crystal  system  functional  remark  result
amorphous organosilicate dielectric (SiCOH) averaging 0.33 methyl groups per silicon atom (simulated as Si30C10O55H30)  one CO2 molecule  transition-state theory on rev-vdW-DF2 on r²SCAN+rVV10 geometries  not checked against measurements; the glass is a bond-switching model; may hold only below about 10^5 Pa; uncertain by an order of magnitude or more; a real film may be far more permeable; in some cells one of the path's saddles is unconfirmed, so the barrier may be too low  log10 permeability in mol/(m s Pa) at 25 °C (dilute-gas limit, median of 5 cells) -22.1
a-SiO2  one Kr atom  transition-state theory on rev-vdW-DF2 on r²SCAN+rVV10 geometries  not checked against measurements; a learned potential made the glass; uncertain by an order of magnitude or more  log10 permeability in mol/(m s Pa) at 200 °C (dilute-gas limit, median of 5 cells) -33.0; log10 permeability in mol/(m s Pa) at 400 °C (dilute-gas limit, median of 5 cells) -27.5; log10 permeability in mol/(m s Pa) at 900 °C (dilute-gas limit, median of 5 cells) -21.8